{"compound": "gaseous SiH(OEt)2", "system": "name: diethoxohydridosilicon", "method": "binary-encounter-Bethe (BEB) theory on G0W0 levels//ωB97X-D3(BJ)", "remark": "not checked against measurements", "electron energy at the ionization cross section maximum [eV]": 76}